Ag6ZnGa (P-1) by r²SCAN -> reflectance (λ = 450 nm) 71 %, reflectance (λ = 550 nm) 79 %, reflectance (λ = 633 nm) 82 %, reflectance (λ = 650 nm) 83 %
BaPdGe (P213) by r²SCAN -> reflectance (λ = 450 nm) 49 %, reflectance (λ = 550 nm) 52 %, reflectance (λ = 633 nm) 48 %, reflectance (λ = 650 nm) 47 %
Sc5ZrN6 (C2/m) by r²SCAN -> reflectance (λ = 450 nm) 29 %, reflectance (λ = 550 nm) 19 %, reflectance (λ = 633 nm) 11 %, reflectance (λ = 650 nm) 10 %
Zr4As3P (P-3m1) by r²SCAN -> reflectance (λ = 450 nm) 39 %, reflectance (λ = 550 nm) 48 %, reflectance (λ = 633 nm) 52 %, reflectance (λ = 650 nm) 53 %
Zn6Ga2Al (P-1) by r²SCAN -> reflectance (λ = 450 nm) 85 %, reflectance (λ = 550 nm) 83 %, reflectance (λ = 633 nm) 83 %, reflectance (λ = 650 nm) 83 %
LaCo2Sb2 (P4/nmm) by r²SCAN -> reflectance (λ = 450 nm) 41 %, reflectance (λ = 550 nm) 40 %, reflectance (λ = 633 nm) 43 %, reflectance (λ = 650 nm) 43 %
SrCaAgAu (Amm2) by r²SCAN -> reflectance (λ = 450 nm) 54 %, reflectance (λ = 550 nm) 54 %, reflectance (λ = 633 nm) 57 %, reflectance (λ = 650 nm) 55 %
HfZrMoCu (F-43m) by r²SCAN -> reflectance (λ = 450 nm) 43 %, reflectance (λ = 550 nm) 62 %, reflectance (λ = 633 nm) 63 %, reflectance (λ = 650 nm) 64 %
Hf2MoB2 (P4/mbm) by r²SCAN -> reflectance (λ = 450 nm) 43 %, reflectance (λ = 550 nm) 39 %, reflectance (λ = 633 nm) 50 %, reflectance (λ = 650 nm) 52 %
Hf3ZrZn2 (P4/mmm) by r²SCAN -> reflectance (λ = 450 nm) 52 %, reflectance (λ = 550 nm) 53 %, reflectance (λ = 633 nm) 54 %, reflectance (λ = 650 nm) 54 %
AuBi2Se (R-3m) by r²SCAN+rVV10 -> reflectance (λ = 450 nm) 77 %, reflectance (λ = 550 nm) 77 %, reflectance (λ = 633 nm) 70 %, reflectance (λ = 650 nm) 68 %
Ni2AsSe2 (P63/mmc) by r²SCAN+rVV10 -> reflectance (λ = 450 nm) 62 %, reflectance (λ = 550 nm) 57 %, reflectance (λ = 633 nm) 57 %, reflectance (λ = 650 nm) 56 %
Pd2CuIn (I4/mmm) by r²SCAN -> reflectance (λ = 450 nm) 53 %, reflectance (λ = 550 nm) 57 %, reflectance (λ = 633 nm) 59 %, reflectance (λ = 650 nm) 60 %
ZrTiCSe (P-3m1) by r²SCAN -> reflectance (λ = 450 nm) 33 %, reflectance (λ = 550 nm) 41 %, reflectance (λ = 633 nm) 48 %, reflectance (λ = 650 nm) 48 %
CaAgZn (C2/m) by r²SCAN -> reflectance (λ = 450 nm) 72 %, reflectance (λ = 550 nm) 73 %, reflectance (λ = 633 nm) 70 %, reflectance (λ = 650 nm) 69 %
AuGa2Se4 (P-42m) by r²SCAN+rVV10 -> reflectance (λ = 450 nm) 24 %, reflectance (λ = 550 nm) 20 %, reflectance (λ = 633 nm) 18 %, reflectance (λ = 650 nm) 18 %